Computed values

Compound & Case & Method & Remark & Core-level Al 2p binding energy (from the Fermi level, calibrated to one measured line) [eV] \\
\hline
amorphous Al₂O₃ sandwiched between two Mo(110) electrodes & Al atom (bonded to 5 O at 1.79 to 2.04 Å; 4.8 Å into the amorphous Al2O3 from the electrode's outer plane) in a stack & PBEsol ΔSCF on r2SCAN geometries & atoms' shifts narrowly missed their lab check; one small model of the interface; the stack has a lower, rebuilt form; the oxide's binding energies are probably too high & 75.18 \\
amorphous HfO2 between Ti3AlC(001) electrodes & Al atom (bonded to 1 N at 2.07 Å and 5 Ti at 2.65 to 3.00 Å; bonded to the added N; in the electrode's outer plane) at interstitial N (0.3 Å outside the electrode's outer plane) in a stack & r2SCAN ΔSCF & atoms' shifts narrowly missed their lab check; one small model of the interface; the stack's own moments are left out & 72.25 \\